Simulation summary

| Crystal | Space group | Theory | Bulk modulus K [GPa] |
|---|---|---|---|
| LiPrO2 | P21/c | DFT-r2SCAN | 113 |